PdBr⁻ + Br dissociation channel of electron attachment to an isolated PdBr2 molecule | CCSD(T)//ωB97X-D3(BJ) (remark: not checked against measurements) | thermochemical threshold energy at 0 K -0.30 eV
MgO(100) slab with 11.4 HBr per nm² adsorbed on its originally bare surface, reaction HBr(g) → HBr(surface, split or whole), 1.41 nm² surface cell | r²SCAN+rVV10 (remark: not checked against measurements; a rebuilt layer, which a real surface needn't reach) | mean reaction energy (from zero up to this coverage) -1.11 eV | mean reaction energy (from 8.5 per nm² up to this coverage) -0.43 eV
NH2 adsorbed on Rh(111) precovered with 6.0 Cl per nm², 1.01 nm² cell | rev-vdW-DF2 | shortest bond from adsorbate N to surface Rh 2.05 Å | longest N-H bond length within the adsorbate 1.03 Å
Ce-doped polar orthorhombic Hf0.5Zr0.5O2 (Pca2₁) with Ce on 9.38% of cation sites, zero stress, one Zr15Hf14Ce3O64 SQS supercell, coherent switching path through the t-phase | GGA-PBEsol (remark: the same calculation in r2SCAN+rVV10 missed its lab check; real films switch at far lower fields) | intrinsic coercive field from the path's steepest slope (forward) 10.4 MV/cm | intrinsic coercive field from the path's steepest slope (backward) 9.9 MV/cm
amorphous Ta2O5 with 4.7 OH per nm², H2 adsorbed on a full inhibitor layer of bis(dimethylamino)dimethylsilane (bound by SiMe2(NMe2)2 + H* → SiC4H12N* + C2H7N; 3.1 per nm²), 1.27 nm² cell | r²SCAN+rVV10 (remark: this method missed its lab check on layers' densities and losses; one patch of a glass that a learned potential made; the slab has a lower form) | molecular adsorption energy (negative if bound) -0.03 eV
C2H2* → 2 CH* on O-precovered Ru(0001) (3.9 O/nm²), surface cell area 1.02 nm² | harmonic transition-state theory on rev-vdW-DF2 (remark: this method missed its lab check on clean surfaces' barriers) | log10 of the forward rate constant in s⁻¹ (200 °C) 3.6 | log10 of the forward rate constant in s⁻¹ (300 °C) 5.2 | log10 of the forward rate constant in s⁻¹ (400 °C) 6.3 | log10 of the backward rate constant in s⁻¹ (300 °C, per site at unit coverages) 5.4
Ba5Al5Sn (space group P-6m2, no. 187), r2SCAN-relaxed structure | HSE | mean Fermi velocity 5.86 ×10⁵ m/s
splitting of AlH(CH3)2Br* into AlH(CH3)Br* and CH3* on Al-terminated γ-TiAl(110) | harmonic transition-state theory on rev-vdW-DF2 (remark: this method missed its lab check on barriers; a bond is so stretched that an adsorbate may be little more than its pieces; further bonds break past the saddle) | log10 of the forward rate constant in s⁻¹ (200 °C) 9.3 | log10 of the forward rate constant in s⁻¹ (300 °C) 10.0 | log10 of the forward rate constant in s⁻¹ (400 °C) 10.4